Computed values

We ran DFT-LDA on Sn3S2Se4 [Cm] and found that its cell volume per atom is 24 A^3/atom.

When TaSiC2 [P3m1, No. 156] is calculated with RPBE, the density of states N(E) averaged over approximately EF ± 0.4 eV is 0.401 states/eV per atom.

We ran PBE+D3(BJ) on a freestanding sheet of Sn2SSe3 [Pm, No. 6] (N = 2 layers) and found that its average nearest-neighbor distance is 2.665 Å, its out-of-plane distance between the outermost atoms is 9.203 Å and its average interlayer spacing is 5.980 Å.

We ran DFT (PBE) on the (10-10) surface of delafossite LaCuO2 [R-3m] (6.7 Å film) and found that its average nearest-neighbor distance is 1.893 Å, its slab thickness d between the centres of the outermost atoms is 5.975 Å and its shortest interatomic distance is 1.769 Å.